DFT results

r²SCAN predicts that Rb3NaHg2H8 (P-3m1) has a mean Bader basin volume (Rb) of 29.4 Å³, a mean Bader basin volume (Na) of 10.3 Å³, a mean Bader basin volume (Hg) of 30.5 Å³ and a mean Bader basin volume (H) of 13.1 Å³.